We ran r2SCAN meta-GGA on nickel at a Σ = 19 (331)[1-10] symmetrical tilt boundary in an fcc copper bicrystal (most energetically favourable site, 1 impurity atom per 1.11 nm²) and found that its nearest Cu neighbor distance of the Ni solute is 2.43 Å, its Ni solute charge from Bader analysis is -0.09 e and its Voronoi volume of the Ni solute is 10.9 Å3.